a mean-field microkinetic model on rev-vdW-DF2 (worse than guessing on published processes) gives thermal ALD of Ir on Ir(100) from Ir(acac)(CO)2, then H2 (doses: 10 Pa for 2 s then 100 Pa for 10 s, with 5 s purges, acac: acetylacetonate) (remark: this model missed its lab check; the model has no sink for the precursor's carbon, so any that stays limits growth; self-limited growth) a net Ir growth per cycle (200 °C) of 0.77 atoms/nm², a net Ir growth per cycle (300 °C) of 0.57 atoms/nm² and a net Ir growth per cycle (400 °C) of 0.93 atoms/nm².